We ran rev-vdW-DF2 on CH₄ adsorbed on Ir(211) already carrying 8.2 CH₃ adsorbates per square nanometre (cell cross-section 1.09 nm^2) (remark: this method missed its lab check on clean surfaces) and found that its surface binding energy of the adsorbate, E_b (negative if bound) is -0.14 eV and its shift in adsorption energy vs. the clean surface (positive if weaker) is 0.08 eV.